Q: What does linear response in r2SCAN give for YRu2Si2 (#139)?
A: The λ is 0.29.